Computed values

With DFT-PBEsol, we obtain for Si substituting for Al at the Σ5 (310)[001] symmetric tilt grain boundary in L12 Al3Sc (0.95 solute atoms per nm²) (remark: not checked against measurements) a segregation energy from the same sort of site in bulk Al3Sc (negative if bound) (most stable site) of -0.49 eV.